crystal; symmetry; system; theory; remark; result
ZrO2:Sc,V (3.12 and 3.12 cat%, respectively) in the monoclinic P21/c phase; -; unstressed, disorder represented by a single Zr30ScVO64 quasirandom cell; DFT (LDA); not checked against measurements; ε∞ (mean) 5.46
AlN(0001) with NH2 on three of every four top Al atoms and NH3 on the fourth, with adsorbed SiCl4; -; intact molecule, surface coverage 1.00 nm^-2; RPBE-D3//r²SCAN+rVV10; "not checked against measurements; the slab has an unscreened polarization field; at best metastable, as a reacted form is lower in r2SCAN+rVV10"; energy of adsorption, negative when adsorption is favorable -0.39 eV
NiAs-type CuSn; -; -; r²SCAN+SOC + Boltzmann transport; the same calculation in r2SCAN missed its lab check; "ρph along the a axis at 673 K 12.9 μΩ cm; c-axis phonon-limited resistivity at 673 K 17.1 μΩ cm; directionally averaged electron-phonon resistivity at 673 K 14.1 μΩ cm"
CHNH2 surface species on C54-TiSi2(131) with Si and Ti in the outermost layer (axis lengths a < b < c); -; -; rev-vdW-DF2; this method missed its lab check; formation energy w.r.t. CH4(g) + NH3(g) + H2(g) 0.37 eV
self-trapped hole center in a-Ga2O3 (peroxide configuration, q = +2); -; in a few-Å radius around an O site at the VB edge, original nearest neighbors Ga 1.84 Å, Ga 1.92 Å, Ga 2.11 Å; hybrid DFT (HSE06); "a learned potential made the glass; not checked against measurements, and a related check on crystals missed; a single hole may be bound too weakly; one site in one model; a lower form of another sort isn't counted"; U_eff -0.97 eV
low-density a-InGaZnO4 model with ρ = 5.53 g·cm⁻³; -; "O atom (bonded to 1 In and 3 Zn; 2.37 Å from the defect) at an O vacancy holding one H (charge -1; as H on metal; the missing O was bonded to 1 In, 1 Ga and 2 Zn; nearest metals Zn at 1.9 Å, Ga at 1.9 Å, In at 2.3 Å, Zn at 2.4 Å and Ga at 3.5 Å)"; LAK on r²SCAN geometries; "such values missed their lab check; a learned potential made the glass; it may ionize in a larger cell; metals trap two of the electrons, and in HSE06 such forms are almost never as stable as charge +1; the sign means little, as η is near 1"; electric quadrupole coupling constant C_Q of the O-17 nucleus -0.63 MHz
parallel bilayer of GaSe-type AlTe on InSe midway between AbbA BccB and AbbA CaaC stacking; -; stacking sequence read from the bottom up, capital letters denote anions, lattice-matched by strain; optB86b-vdW; "not checked against measurements; sensitive to the choice of valence shells"; "stacking energy relative to AbbA BccB 19.83 meV per unit cell; distance from the top atomic plane of the lower layer to the bottom atomic plane of the upper layer 3.364 Å"
originally adsorbate-free Si(100) with buckled dimer rows in p(2×2) order, with 8.5 Cl nm⁻² added by adsorption; -; reaction Cl(g) → Cl(surface), in-plane supercell area: 1.18 nm2; r²SCAN+rVV10; "this method missed its lab check on metals; a rebuilt layer, which a real surface needn't reach"; mean energy of reaction for building up this coverage from zero -3.78 eV
polar orthorhombic ZrO2 (space group 29) with cation-site Co at 3.12% and compensating O vacancies on 1.56% of the O sublattice; -; stress-free, single Zr31CoO63 special quasirandom structure, collective polarization reversal through the Pbcm intermediate with oxygen crossing the cation planes; r²SCAN+rVV10; -; "transition-state volume per cation 33.11 Å3; theoretical band gap (at the transition state) 1.9 eV"
vapor-phase ligand metathesis of Hf(CH3O)4 with BH3 giving HfH(CH3O)3 and BH2OCH3; -; -; collision-limit rate theory on CCSD(T)//ωB97X-D3(BJ); "not checked against measurements; no saddle was found, and the real rate may be far lower; the pair may be trapped as a complex"; "log10 of an upper limit on the rate constant (cm³ molecule⁻¹ s⁻¹) at 100 °C in the high-pressure limit -9.8; log10 of an upper limit on the rate constant (cm³ molecule⁻¹ s⁻¹) at 200 °C in the high-pressure limit -9.5; log10 of an upper limit on the rate constant (cm³ molecule⁻¹ s⁻¹) at 300 °C in the high-pressure limit -9.3; log10 of an upper limit on the rate constant (cm³ molecule⁻¹ s⁻¹) at 400 °C in the high-pressure limit -9.2"
surface reaction H2* + Br* → HBr* + H* on the Si-terminated tetragonal MoSi2(112) surface; -; -; optB88-vdW//rev-vdW-DF2; not checked against measurements; ΔE_rxn (species adsorbed separately) 0.83 eV
stack of MoS2, MoS2 and WS2 (bottom to top) in AbA BcB CbC stacking; -; stacking sequence read from the bottom up, capital letters denote anions, lattice-matched by strain; optB86b-vdW; not checked against measurements; "separation of the closest atomic planes of layers 1 and 2 (numbered bottom to top) 3.036 Å; separation of the closest atomic planes of layers 2 and 3 (numbered bottom to top) 3.067 Å"
3-atom molybdenum cluster on the α-cristobalite SiO2(101) surface functionalized with 4.9 NH2 groups per nm²; -; lowest-energy flat-lying configuration; r²SCAN+rVV10; "may include a change of the surface itself; the surface is metastable, as it has a lower form"; "minimum intra-cluster Mo-Mo bond length 2.20 Å; shortest bond length to surface N 2.39 Å; Bader charge transfer from the cluster to the support (positive when the cluster loses electrons) 0.11 e; Hirshfeld net spin population N↑ − N↓ of the cluster 1.6 μB; E_adh (vs. isolated cluster at its as-adsorbed geometry, positive if bound) 2.18 eV"
tetragonal (P42/nmc) Hf0.5Zr0.5O2 with La on 6.25% of the cation sites, compensating vacancies on 1.56% of the O sites and uncompensated vacancies on 3.12% of the O sites; -; stress-free, one quasi-random Hf15Zr15La2O61 cell; hybrid DFT (HSE06); "not checked against measurements; the tetragonal cell is distorted, and is tetragonal only on average"; ε∞ (mean) 4.88
gas-phase dissociative ionization e⁻ + TeMe(SMe) → TeMe⁺ + SMe + 2 e⁻; -; -; ωB97M-V//ωB97X-D3(BJ); not checked against measurements; thermochemical threshold Eth(0 K) 10.46 eV
bare W(110) surface; -; "reaction [S]* + HfCpCl3 → Cl* + [S]Hf(C5H5)Cl2* (HfCpCl3 = trichloro(cyclopentadienyl)hafnium) at a full inhibitor layer of butanethiol (bound by BuSH → C4H9* + S* + ½ H2; 2.7 per nm²), 1.48 nm² surface unit cell, gas-phase pressure of 10 Pa"; transition-state theory on optB88-vdW//r²SCAN+rVV10; "not checked against measurements; an unconfirmed saddle; the top may be a constrained point on the way into the layer; with estimated vibrations"; log10[k(250 °C)/s⁻¹] for the adsorbed precursor state reacting 6.2
hydrogen-covered silicon (001) 2×1 surface; -; "reaction SnCl4(g) + H* → SnCl3* + HCl(g) (exchange with a surface group; the two bonds swap partners) at a surface Ge atom next to Ge, 2.36 nm² simulation cell"; transition-state theory on HSE06-D3(BJ)//r²SCAN+rVV10; "not checked against measurements; other bonds change too"; "lg(r/s⁻¹) per free surface site, gas → TS, 1 Torr, 400 °C -2.3; lg(r/s⁻¹) per free surface site, gas → TS, 1 Torr, 600 °C -1.2; lg(r/s⁻¹) per free surface site, gas → TS, 1 Torr, 800 °C -0.5; lg(r/s⁻¹) per free surface site, gas → TS, 1 Torr, 1000 °C 0.0; log k (base 10, s⁻¹) referenced to the adsorbed state, T = 400 °C 5.2; log k (base 10, s⁻¹) referenced to the adsorbed state, T = 600 °C 7.0"
LuAlSi; Cmcm; r2SCAN structure, axes a < c < b; r²SCAN+SOC; -; ⟨vF⟩ 7.69 ×10⁵ m/s
I-substituted Ir(111) (one host atom replaced in the top layer); -; off-site relaxation of I; rev-vdW-DF2; metastable, as the impurity lies lower away from the site; "I height above the topmost atoms of the clean surface 1.82 Å; off-center displacement of I 2.11 Å; nearest I–Ir separation 2.65 Å; net Bader charge of I 0.07 e; maximum host-atom displacement 0.07 Å"
bare Ru(0001) surface; -; reaction SiMe2(C2H4CF3)(NMe2) → SiMe2(C2H4CF3)* + NMe2* (SiMe2(C2H4CF3)(NMe2) = (dimethylamino)dimethyl(3,3,3-trifluoropropyl)silane), 1.01 nm² periodic slab model; rev-vdW-DF2//r²SCAN+rVV10; not checked against measurements; ΔE_rxn (separated reactants → adsorbed products, surface annealed) -1.86 eV
gas-phase dissociative ionization e⁻ + IrCp(SMe2) → IrCp⁺ + Me2S + 2 e⁻; -; -; r²SCAN-D4//ωB97X-D3(BJ); "not checked against measurements; a ground state's spin is unsure"; thermochemical threshold Eth(0 K) 8.87 eV
the gas-phase dissociative ionization e⁻ + Mo(NtBu)2Cl2 → Mo(NtBu)2Cl⁺ + Cl + 2 e⁻; -; -; ωB97M-V//ωB97X-D3(BJ); not checked against measurements; thermochemical threshold Eth(0 K) 11.51 eV
reaction Ni(dmap)2(g) + 2 SiH4(g) → NiSi2(s) + CH3N(CH3)CH2C(CH3)O(g) + CH3NCH2(g) + 3/2 C2H2(g) + 11/2 H2(g) + H2O(g); -; dmap: 1-dimethylamino-2-propoxide; ωB97M-V with measured sublimation enthalpies and rev-vdW-DF2's formation energy of the solid; this method missed its lab check; ΔH_rxn(298 K) 3.30 eV
a stack of α-In2Se3-type In2S3 (fourfold side up), α-In2Se3-type In2S3 (fourfold side down) and α-In2Se3-type In2S3 (fourfold side down) (bottom to top) in AcBbA BaAcB AbBcA stacking; -; sites lettered from the bottom, anions in capitals; rev-vdW-DF2; "not checked against measurements; rough, as the gap is nearly or fully closed"; "separation of the closest atomic planes of layers 1 and 2 (numbered bottom to top) 3.004 Å; separation of the closest atomic planes of layers 2 and 3 (numbered bottom to top) 2.925 Å"